[HSE06] B1 magnesia, B substitutional on O, charge +3, B relaxed off the site, like an interstitial beside a vacancy: interatomic distance between B and the 5th through 7th closest of the magnesium atoms adjacent to it or to its unrelaxed position = 3.59 Å, B–Mg stretching force constant for the 5th to 7th nearest Mg among the neighbors of B and of its initial site = 0.9 eV/Å²